First-principles data

formula; symmetry; case; expt.; functional; formation energy [eV per atom]
Y2Cu5Bi; Pmm2, no. 25; spin-unpolarized; -; r²SCAN; -0.32
KCu2Ni2S3; Pmm2; -; -; r²SCAN; -0.49
Li8MnCr(PO4)2P2; P-4; -; -; HSE06; -1.96
Cr3PtN; P-4m2; -; -; r²SCAN; -0.52
CuMoS2; P-1, no. 2; -; -; r2SCAN+rVV10; -0.65
MoB2O6; Cm, no. 8; -; -; r²SCAN; -2.28
Ta4SnAs5; P1; -; -; r2SCAN+rVV10; -0.53
BaZnPtTe3; Cmc21, no. 36; -; -; r²SCAN; -0.96
Zr3MoN5; Pmc21, no. 26; -; -; r²SCAN; -1.48
RuVF6; P-1, no. 2; -; -; r2SCAN+U; -2.52
SnGe; P21/m, no. 11; -; -; r²SCAN; 0.05
Mo7Si3; Pmc21, no. 26; -; -; r²SCAN; -0.26
CaC2-type lanthanum carbide; -; -; formation enthalpy -17 kcal/mol, or -0.246 eV/atom (298 K); r²SCAN; -0.32
YCu2; Imma; -; -; MS2; -0.24
αII-vanadium oxyphosphate; -; -; VO(PO4) (phase not stated): formation enthalpy -1658.5 kJ/mol (298 K); r2SCAN+rVV10; -2.46
Y2MgO4; Pbam, no. 55; -; -; r²SCAN; -3.48
zinc telluride; R3m, no. 160; -; ZnTe (F-43m): formation enthalpy -117.6 kJ/mol, or -0.6094 eV/atom; HSE06+D3; -0.53
CeIr2; Fd-3m, no. 227; -; -; r²SCAN; -0.82
CsTlGe2Te3; P213, no. 198; -; -; r2SCAN+rVV10; -0.38
Sc4Ni2In3Si; Cmmm, no. 65; -; -; r²SCAN; -0.61
Sc4SiS3; I4/mmm, no. 139; -; -; r²SCAN; -1.82
AlB3C3; Pnma, no. 62; -; -; r²SCAN; -0.02
Te2S3; C2, no. 5; -; -; r2SCAN+rVV10; 0.03
MnNb12O11; I4/mmm, no. 139; -; -; r²SCAN; -1.79
TiPt3Sb5; P63/mmc; -; -; r2SCAN+rVV10; -0.27
SrNbVO6; P21212, no. 18; -; -; r²SCAN; -2.98
In2Ge3N4; P-1, no. 2; -; -; r²SCAN; -0.01
Zn2MoO5; Pnma, no. 62; -; -; r²SCAN; -1.86
LaAu2InO4; P4mm; -; -; r²SCAN; -1.49
Sr3LaScAs4; Pnma, no. 62; -; -; r²SCAN; -1.46
Cu5TeS4; R-3m, no. 166; -; -; r2SCAN+rVV10; -0.23
Ge2WO5; P1; -; -; r²SCAN; -1.77